With DFT (LDA), we obtain for rock-salt AlAs (space group Fm3̄m) an average DOS within approximately ±0.4 eV of the Fermi level of 0.373 states/eV per atom.
Calculations on Hf₃Ti₃Fe₄Ni₂ (space group I4/mmm) with vdW-DF2 yield an average DOS within approximately ±0.4 eV of the Fermi level of 0.947 states/eV per atom and a mixing energy relative to Hf₃Fe₂Ni and Ti₃Fe₂Ni in the P4/mmm structure of 24.61 meV atom⁻¹.
With TM, we obtain for YAuAgAl (space group Imm2) an average DOS within approximately ±0.4 eV of the Fermi level of 0.386 states/eV per atom.
Calculations on ZrHfTiO (space group Immm) with BLYP yield an average DOS within approximately ±0.4 eV of the Fermi level of 0.618 states/eV per atom.
Calculations on ZrAuAl (space group Amm2) with DFT-r2SCAN (remark: doubtful: the cells may differ in a second way, such as a distortion that only some of them made, so their differences needn't come from the stated change) yield an average DOS within approximately ±0.4 eV of the Fermi level of 0.559 states/eV per atom.
Calculations on NiMo3Se8 (space group R-3) with DFT-PBEsol yield an average DOS within approximately ±0.4 eV of the Fermi level of 0.616 states/eV per atom, a spin polarization P close to the Fermi level of -12.80 %, an arithmetic mean of the Voigt and Reuss shear moduli of 54.08 GPa, a polycrystalline Young's modulus (Hill) of 140.0 GPa, a single-crystal elastic constant C11 of 181.6 GPa and a single-crystal elastic constant C12 of 82.48 GPa.
Calculations on ordered PdAl₀.₅In₁.₅ (space group Pn3̄m) with TPSS yield an average DOS within approximately ±0.4 eV of the Fermi level of 0.396 states/eV per atom.
Calculations on La₆Sb₂Se₃S (space group C2) with r²SCAN+D4+SOC yield an average DOS within approximately ±0.4 eV of the Fermi level of 0.517 states/eV per atom.
Calculations on Cr3Si-type Nb₃Pt with SG4 yield an average DOS within approximately ±0.4 eV of the Fermi level of 1.079 states/eV per atom.
Calculations on Sc5Nb2O12 (space group C2/m) with DFT-r2SCAN yield an average DOS within approximately ±0.4 eV of the Fermi level of 0.063 states/eV per atom.
Calculations on Nb₂S₃O (space group Pm) with r²SCAN+D3(BJ) yield an average DOS within approximately ±0.4 eV of the Fermi level of 0.426 states/eV per atom and an ω_max(Γ) of the simulation cell of 538.0 1/cm.
Calculations on TaV (space group P4/nmm) (m/n superlattice, m = 2, n = 2) with vdW-DF3-opt2 yield an average DOS within approximately ±0.4 eV of the Fermi level of 1.456 states/eV per atom.
With DFT-PBEsol, we obtain for Sc₂CdGa (space group Immm) an average DOS within approximately ±0.4 eV of the Fermi level of 0.713 states/eV per atom.
Calculations on In₃Al₄P₄Bi₃ (space group R3m) with DFT-HSE06 yield an average DOS within approximately ±0.4 eV of the Fermi level of 0.201 states/eV per atom.
With DFT-HSE06, we obtain for Ca₂Ag₃In (space group Cm) an average DOS within approximately ±0.4 eV of the Fermi level of 0.434 states/eV per atom.
Calculations on HfFe₅S₆ (space group P3̄1m) with rSCAN (remark: not the ground state; doubtful: the run may have ended in a false, metastable or unconverged electronic or spin state) yield an average DOS within approximately ±0.4 eV of the Fermi level of 1.074 states/eV per atom, a spin polarization P close to the Fermi level of -36.72 % and a maximum atom-resolved spin moment of 2.974 μB.
Calculations on Sr₂PtAuZn₂Si₄ (space group C222) with DFT-r2SCAN yield an average DOS within approximately ±0.4 eV of the Fermi level of 0.263 states/eV per atom, an ω_max(Γ) of the simulation cell of 378.9 1/cm and a mixing energy relative to SrAuZnSi₂ and SrPtZnSi₂ in the I4̄m2 structure of -5.465 meV atom⁻¹.
With r²SCAN+rVV10, we obtain for ordered Sn₀.₄Si₀.₅Ge₀.₁ (space group Imm2) an average DOS within approximately ±0.4 eV of the Fermi level of 0.067 states/eV per atom and a mixing energy relative to Sn₂Si₃ and Sn₂Ge₃ in the Imm2 structure of 2.928 meV atom⁻¹.
Calculations on CuAu₂Ag₆Sn₃ (space group C2/m) with rev-vdW-DF2 yield an average DOS within approximately ±0.4 eV of the Fermi level of 0.303 states/eV per atom.
With revTPSS, we obtain for BaMg₂Cu₂ (space group Fmmm) an average DOS within approximately ±0.4 eV of the Fermi level of 0.570 states/eV per atom.
With DFT (LDA), we obtain for SnGe (space group Pmna) an average DOS within approximately ±0.4 eV of the Fermi level of 0.097 states/eV per atom.
Calculations on TaTiVCu (space group Ama2) with DFT-HSE06 yield an average DOS within approximately ±0.4 eV of the Fermi level of 0.666 states/eV per atom, an ω_max(Γ) of the simulation cell of 353.1 1/cm and a mixing energy relative to Ti₂VCu and Ta₂VCu in the P42/mmc structure of 7.704 meV atom⁻¹.
Calculations on ordered Zr₀.₅Ti₁.₅N (space group Amm2) with DFT-r2SCAN yield an average DOS within approximately ±0.4 eV of the Fermi level of 0.488 states/eV per atom, an ω_max(Γ) of the simulation cell of 604.4 1/cm and a mixing energy relative to Zr₂N and Ti₂N in the Pnnm structure of 41.79 meV atom⁻¹.
Calculations on ordered YSe₀.₅S₀.₅ (space group R3m) with HISS yield an average DOS within approximately ±0.4 eV of the Fermi level of 0.158 states/eV per atom.
Calculations on Ga6N2P2SbAs (space group P1) (on the lattice of Al6N2P2SbAs) with DFT-PBEsol yield an average DOS within approximately ±0.4 eV of the Fermi level of 0.079 states/eV per atom.
With DFT-HSE06, we obtain for HfTaPt₁₀ (space group C2/m) (-1% (001) biaxial strain) an average DOS within approximately ±0.4 eV of the Fermi level of 0.556 states/eV per atom and an average in-plane stress (tensile positive) of -2.679 GPa.
Calculations on NbSi₅C₆ (space group P3m1) with GFN1-xTB (tight binding) yield an average DOS within approximately ±0.4 eV of the Fermi level of 0.317 states/eV per atom.
Calculations on FeIr₃ (space group P2/m) with optB88-vdW yield an average DOS within approximately ±0.4 eV of the Fermi level of 1.077 states/eV per atom and a maximum atom-resolved spin moment of 2.567 μB.
With DFT-r2SCAN, we obtain for Pd9InSb2 (space group P-3m1) an average DOS within approximately ±0.4 eV of the Fermi level of 0.354 states/eV per atom.
Calculations on La5YAu4Ag2 (space group I4mm) with WC yield an average DOS within approximately ±0.4 eV of the Fermi level of 0.960 states/eV per atom.
Calculations on Hf₂Ti₂Al₃ (space group P6/mmm) with r²SCAN+rVV10 yield an average DOS within approximately ±0.4 eV of the Fermi level of 0.534 states/eV per atom.
Calculations on PtCoCuAl₂ (space group Cm) with r²SCAN+rVV10 yield an average DOS within approximately ±0.4 eV of the Fermi level of 0.641 states/eV per atom.